First-principles data

formula & space group & case & method & magnetization M [μB per atom] \\
\hline
tetragonal MgFe4Rh5(1 1 0) surface & P4/mmm & 4.2 Å film & PBEsol & 1.70 \\